formula & symmetry & functional & K$_{0}$ [GPa] \\
\hline
TaCr & #221 & LDA & 251 \\